Computed values

Task: estimate the LDA result for L21 ZrRu2Sn.
Answer: lowest zone-centre optic mode frequency (negative when imaginary) 191.0 cm^-1

Q: What does r2SCAN+D3(BJ) give for Nb1 Te2 Ti2 (#139) (on the lattice of Hf2NbTe2)?
A: The lowest zone-centre optic mode frequency (negative when imaginary) is 11.79 cm^-1.

Q: What does r²SCAN give for zircon-type ScPO4 (#141)?
A: The lowest zone-centre optic mode frequency (negative when imaginary) is 124.7 cm^-1, the lattice thermal conductivity at 300 K, averaged over x, y and z is 17.31 W/mK, the lattice contribution to the thermal conductivity normal to the c axis at 300 K is 14.86 W/mK, the lattice thermal conductivity parallel to c (300 K) is 22.22 W/mK and the isotopically pure lattice thermal conductivity κ_pure at 300 K, averaged over x, y and z is 17.34 W/mK.

Task: estimate the r²SCAN result for Be1 Ge2 Mg1 P4 (#82) (-2.4% biaxial strain in the (001) plane).
Answer: lowest zone-centre optic mode frequency (negative when imaginary) 119.9 cm^-1, ⟨ε∞⟩ 9.287 and mean long-wavelength refractive index 3.047

Measurements on unstrained CaSO4 (anhydrite, Cmcm) find a thermal conductivity of 4.76 W/(m K) (polycrystal, 298 K).
Task: estimate the r²SCAN result for anhydrite II (CaSO4) (+0.8% uniaxial strain along [100]).
Answer: lowest zone-centre optic mode frequency (negative when imaginary) 60.25 cm^-1, lattice thermal conductivity at 300 K, averaged over x, y and z 5.604 W/mK and isotopically pure lattice thermal conductivity κ_pure at 300 K, averaged over x, y and z 5.656 W/mK

Q: What does HSE06 give for PbAg2SiS3Se (P1)?
A: The lowest zone-centre optic mode frequency (negative when imaginary) is 20.33 cm^-1.

Q: What does Stillinger-Weber (force field) give for Cd1 Se1 Te1 Zn1 (#9)?
A: The lowest zone-centre optic mode frequency (negative when imaginary) is 86.35 cm^-1.

Task: estimate the PET-OMAD-S (machine-learned potential) result for Hg1 Na2 S4 Si1 (#121).
Answer: lowest zone-centre optic mode frequency (negative when imaginary) 34.68 cm^-1

Q: What does EAM (force field) give for Au1 Ni1 (#129) (at 6 GPa)?
A: The lowest zone-centre optic mode frequency (negative when imaginary) is 84.78 cm^-1.

Q: What does PET-OMAD-S (machine-learned potential) give for Ca1 S1 Sb1 Y1 (#160)?
A: The lowest zone-centre optic mode frequency (negative when imaginary) is 129.9 cm^-1.

Q: What does GGA-PBEsol give for Hg1 Mg1 Se2 (#26)?
A: The lowest zone-centre optic mode frequency (negative when imaginary) is 20.40 cm^-1.

Task: estimate the HSE06 result for Cs2KCuF6 (Fm-3m).
Answer: lowest zone-centre optic mode frequency (negative when imaginary) 64.35 cm^-1

Q: What does PET-OMat-S (machine-learned potential) give for As1 Ga1 Mo1 (#129)?
A: The lowest zone-centre optic mode frequency (negative when imaginary) is 92.75 cm^-1.

Task: estimate the MACE-MPA-0 (machine-learned potential) result for C1 Hf1 N1 Ti1 (#99).
Answer: lowest zone-centre optic mode frequency (negative when imaginary) 97.99 cm^-1

Task: estimate the GGA-PBEsol result for Cr1 Nb6 (#12) (-0.5% uniaxial strain along [100]).
Answer: lowest zone-centre optic mode frequency (negative when imaginary) 97.28 cm^-1

Q: What does BEEF-vdW give for Cd1 Pb2 Se2 Te1 (#156)?
A: The lowest zone-centre optic mode frequency (negative when imaginary) is 26.45 cm^-1.

Q: What does GGA-PBEsol give for In1 Zr3 (#194)?
A: The lowest zone-centre optic mode frequency (negative when imaginary) is 84.42 cm^-1, the e-ph resistivity at 300 K (I ∥ ab) is 97.35 uOhm cm, the phonon contribution to the c-axis resistivity at 300 K is 38.29 uOhm cm, the electron-phonon coupling parameter is 0.442 and the average distance an electron travels between collisions at 300 K is 6.796 nm.

Task: estimate the PET-OMat-S (machine-learned potential) result for Br6 Ni1 Pt1 (#148) (remark: not the ground state).
Answer: lowest zone-centre optic mode frequency (negative when imaginary) 48.22 cm^-1

Q: What does HSE06 give for AlB2-type CrB2 (#191)?
A: The lowest zone-centre optic mode frequency (negative when imaginary) is 424.5 cm^-1.

Task: estimate the HSEsol result for Ca1 Pt2 Ti2 (#139).
Answer: lowest zone-centre optic mode frequency (negative when imaginary) 114.0 cm^-1

Task: estimate the r²SCAN result for Cs1 I8 Rb3 (#8).
Answer: lowest zone-centre optic mode frequency (negative when imaginary) 13.90 cm^-1, ⟨ε∞⟩ 4.315 and mean long-wavelength refractive index 2.077

Q: What does PET-MAD-S 1.6 (machine-learned potential) give for Ga1 In3 N3 Sb1 (#6)?
A: The lowest zone-centre optic mode frequency (negative when imaginary) is 61.47 cm^-1.

Task: estimate the r²SCAN result for As2 Ga3 In2 P3 (#160) (+1.5% biaxial strain in the (11-20) plane).
Answer: lowest zone-centre optic mode frequency (negative when imaginary) 40.34 cm^-1

Q: What does GGA-PBEsol give for In3Ga2As4Bi (R3m)?
A: The lowest zone-centre optic mode frequency (negative when imaginary) is 19.43 cm^-1.

Task: estimate the LDA result for Al1 Nb1 O4 (#216) (at 8 GPa).
Answer: lowest zone-centre optic mode frequency (negative when imaginary) -152.4 cm^-1, ⟨ε∞⟩ 2.337, mean long-wavelength refractive index 1.529 and optical birefringence (extraordinary minus ordinary) 0.000

Task: estimate the GGA-PBEsol result for SnFCl (P4/nmm).
Answer: lowest zone-centre optic mode frequency (negative when imaginary) -51.92 cm^-1

Q: What does r²SCAN give for Ge8 Si1 Sn3 (#156)?
A: The lowest zone-centre optic mode frequency (negative when imaginary) is 34.96 cm^-1.

Task: estimate the optB88-vdW result for In4N2PAs (I-42m).
Answer: lowest zone-centre optic mode frequency (negative when imaginary) 72.45 cm^-1

Task: estimate the PET-MAD-S 1.6+D3(BJ) (machine-learned potential) result for In4P3Sb (Amm2).
Answer: lowest zone-centre optic mode frequency (negative when imaginary) 37.66 cm^-1, lattice thermal conductivity at 300 K, averaged over x, y and z 15.98 W/mK and isotopically pure lattice thermal conductivity κ_pure at 300 K, averaged over x, y and z 16.05 W/mK

Q: What does MACE-MPA-0 (machine-learned potential) give for Al4 As4 In1 N1 (#44)?
A: The lowest zone-centre optic mode frequency (negative when imaginary) is 45.17 cm^-1.

Task: estimate the GAM result for MgPd3Ag2 (P-3m1).
Answer: lowest zone-centre optic mode frequency (negative when imaginary) 91.79 cm^-1

Task: estimate the r²SCAN result for Ni1 Pd1 V4 (#65) (-1.5% biaxial strain in the (001) plane).
Answer: lowest zone-centre optic mode frequency (negative when imaginary) 114.2 cm^-1